{"formula": "tetragonal TiV4W3", "sg": "P4/mmm", "xc": "r2SCAN meta-GGA", "optical absorption per unit volume of a small spherical particle in water between 400 and 700 nm [μm²/μm³]": 11, "optical absorption per unit volume of a small spherical particle in water between 700 and 1350 nm [μm²/μm³]": 5.0}
{"formula": "cubic ThMgIr4", "sg": "F-43m", "xc": "r2SCAN meta-GGA", "optical absorption per unit volume of a small spherical particle in water between 400 and 700 nm [μm²/μm³]": 15, "optical absorption per unit volume of a small spherical particle in water between 700 and 1350 nm [μm²/μm³]": 3.6}
{"formula": "SrAg6Si2", "sg": "P4/mmm", "xc": "r2SCAN meta-GGA", "optical absorption per unit volume of a small spherical particle in water between 400 and 700 nm [μm²/μm³]": 21, "optical absorption per unit volume of a small spherical particle in water between 700 and 1350 nm [μm²/μm³]": 6.9}
{"formula": "tetragonal Sr2RhPd3Sb4", "sg": "P-4m2", "xc": "r2SCAN meta-GGA", "optical absorption per unit volume of a small spherical particle in water between 400 and 700 nm [μm²/μm³]": 29, "optical absorption per unit volume of a small spherical particle in water between 700 and 1350 nm [μm²/μm³]": 6.3}
{"formula": "monoclinic La6SbP2Se3", "sg": "C2/m", "xc": "r2SCAN+rVV10", "optical absorption per unit volume of a small spherical particle in water between 400 and 700 nm [μm²/μm³]": 9.5, "optical absorption per unit volume of a small spherical particle in water between 700 and 1350 nm [μm²/μm³]": 20}
{"formula": "rhombohedral As", "xc": "r2SCAN+rVV10", "optical absorption per unit volume of a small spherical particle in water between 400 and 700 nm [μm²/μm³]": 7.9, "optical absorption per unit volume of a small spherical particle in water between 700 and 1350 nm [μm²/μm³]": 3.7}
{"formula": "tetragonal Ir2FeAl", "sg": "P4/mmm", "xc": "r2SCAN meta-GGA", "optical absorption per unit volume of a small spherical particle in water between 400 and 700 nm [μm²/μm³]": 9.5, "optical absorption per unit volume of a small spherical particle in water between 700 and 1350 nm [μm²/μm³]": 5.2}
{"formula": "cubic Mg2PdPt", "sg": "Fm-3m", "xc": "r2SCAN meta-GGA", "optical absorption per unit volume of a small spherical particle in water between 400 and 700 nm [μm²/μm³]": 26, "optical absorption per unit volume of a small spherical particle in water between 700 and 1350 nm [μm²/μm³]": 3.6}